W (Im3̄m), dilute Ta dopant; r²SCAN; enthalpy of solution of Ta substituting for W: -0.51 eV; solution energy of Ta on the W site at saturation: -0.06 eV; Ta_W defect relaxation volume ΔV_rel: 1.7 Å³